Compound	Space group	System	Functional	Computed bandgap [eV]
BeS5Zn4(100) surface	No. 119	slab thickness = 7.4 Å	HSE06	3.90
BrCuI2	No. 11	-	evGW0@r²SCAN	1.32
Hf4AuZnN2	P-6m2	(11-20) surface, 8.0 Å film	BEEF-vdW	0.00
RuTi3Zn2	No. 123	-	WC	0.00
In2LaPd(001) surface	No. 63	slab thickness = 7.5 Å	HSE06	0.00
Al5NbTi2(100) surface	No. 139	slab thickness = 3.9 Å	HSE06	0.00
Cl3CoK	-	slab model of the (10-10) surface, approximately 12 Å thick, indexed in the ordered unit cell, with Cs on the outermost K sites	r2SCAN	1.33
MgHgBeS3	P3m1	(11-20) surface, 5.8 Å film	HSE06@PBE	3.09
Be2MgTe3	No. 9	-	HISS	3.01
Hf3TiS5Se3	Cm	sheet, 1 layer	r²SCAN+D3(BJ)	0.79
Au4FePt	No. 12	-	r2SCAN	0.00
AgCo	No. 156	-	HSE12	0.00
HgPbSSe4Sn4Te	No. 65	-	HSE06	0.00
TaCrP	P-62m	-	PBEsol+DMFT	0.00
BaGa2GeIn(100) surface	No. 5	slab thickness = 7.2 Å	AM05	0.00
CsI2Li(100) surface	No. 129	slab thickness = 11.0 Å	HSE06	4.83
ScW(101) surface	No. 129	slab thickness = 11.8 Å	SG4	0.00
Ti4MoIr5	P4/mmm	-	r²SCAN+SOC	0.00
Au5In2Sb2(10-11) surface	No. 164	slab thickness = 13.7 Å	BEEF-vdW	0.00
Sr2IrAuIn4	Amm2	(010) surface, 9.0 Å film	LDA	0.00
LaYO3	R-3	-	LAK	4.52
BiF6Mo(10-10) surface	No. 148	slab thickness = 4.9 Å	r2SCAN	1.98
PtSi2Ti(010) surface	No. 31	slab thickness = 5.6 Å	HSE06	0.00
Br4Cl2HfIn2	No. 12	-	r2SCAN	2.91